Within r²SCAN+rVV10 and r²SCAN, orthorhombic silicon phosphide is found to have a largest longitudinal e of 0.03 C/m², a largest longitudinal d of 1.3 pC/N, a largest shear d of 1.4 pC/N, a size of hydrostatic d of 1.1 pC/N, a largest longitudinal g of 21.2 mV m/N and a largest thickness coupling k2 of 0.1 %.
Within DFT (r2SCAN), MgNb4O10 (space group P1, No. 1) is found to have a largest longitudinal e of 0.86 C/m², a largest longitudinal d of 4.1 pC/N, a largest shear d of 10.8 pC/N, a size of hydrostatic d of 3.3 pC/N, a largest longitudinal g of 20.9 mV m/N and a largest thickness coupling k2 of 1.1 %.
Within DFT (r2SCAN), Mg2InVO6 (space group R3) is found to have a largest longitudinal e of 2.32 C/m², a largest longitudinal d of 17.6 pC/N, a largest shear d of 34.1 pC/N, a size of hydrostatic d of 7.0 pC/N, a largest longitudinal g of 81.4 mV m/N and a largest thickness coupling k2 of 11.7 %.
Within r²SCAN+rVV10 and r²SCAN, C8H20BNaO4 (space group P2_12_12, No. 18) is found to have a largest longitudinal e of 0.04 C/m², a size of hydrostatic d of 0.0 pC/N, a largest thickness coupling k2 of 0.5 %, a largest clamped film e31f of 0.10 C/m² and a largest harvesting figure of 0.38 GPa.
Within r²SCAN+rVV10 and PBEsol+U, ZnMnTe2 (space group P-4m2, No. 115) is found to have a largest longitudinal e of 0.04 C/m², a largest longitudinal d of 0.9 pC/N, a largest shear d of 3.2 pC/N, a size of hydrostatic d of 0.0 pC/N, a largest longitudinal g of 9.8 mV m/N and a largest thickness coupling k2 of 0.0 %.
Within DFT (r2SCAN), YScIn2O6 (space group R3, No. 146) is found to have a largest longitudinal e of 0.30 C/m², a largest longitudinal d of 1.9 pC/N, a largest shear d of 3.9 pC/N, a size of hydrostatic d of 1.8 pC/N, a largest longitudinal g of 15.7 mV m/N and a largest thickness coupling k2 of 0.3 %.
Within DFT (r2SCAN), La2Ag2O2SeS (space group P4mm) is found to have a largest longitudinal e of 0.19 C/m², a largest longitudinal d of 2.6 pC/N, a largest shear d of 6.2 pC/N, a size of hydrostatic d of 0.8 pC/N, a largest longitudinal g of 12.5 mV m/N and a largest thickness coupling k2 of 0.1 %.
Ag3FeF8 (space group P1, No. 1) was studied in PBEsol+U, where its largest longitudinal e equals 0.12 C/m², its largest longitudinal d equals 5.8 pC/N, its largest shear d equals 11.9 pC/N, its size of hydrostatic d equals 0.8 pC/N, its largest longitudinal g equals 103 mV m/N and its largest thickness coupling k2 equals 0.6 %.
Within r²SCAN+rVV10 and r²SCAN, MgZnSe2 (space group Pmn21) is found to have a largest longitudinal e of 0.18 C/m², a largest longitudinal d of 3.0 pC/N, a largest shear d of 5.4 pC/N, a size of hydrostatic d of 0.0 pC/N, a largest longitudinal g of 41.5 mV m/N and a largest thickness coupling k2 of 0.5 %.
Within DFT (r2SCAN), LaBiV2O8 (space group I-4m2, No. 119) is found to have a largest longitudinal e of 1.19 C/m², a largest longitudinal d of 12.7 pC/N, a largest shear d of 22.2 pC/N, a size of hydrostatic d of 0.0 pC/N, a largest longitudinal g of 30.9 mV m/N and a largest thickness coupling k2 of 1.9 %.
Within DFT (r2SCAN), ZnGeO3 (zinc metagermanate) (space group Amm2, No. 38) is found to have a largest longitudinal e of 0.31 C/m², a largest longitudinal d of 3.0 pC/N, a largest shear d of 3.9 pC/N, a size of hydrostatic d of 3.4 pC/N, a largest longitudinal g of 58.1 mV m/N and a largest thickness coupling k2 of 2.0 %.
TiRuTe (space group F-43m, No. 216) was studied in DFT (r2SCAN), where its largest longitudinal e equals 1.76 C/m², its largest longitudinal d equals 15.2 pC/N, its largest shear d equals 26.3 pC/N, its size of hydrostatic d equals 0.0 pC/N, its largest longitudinal g equals 50.6 mV m/N and its largest thickness coupling k2 equals 4.8 %.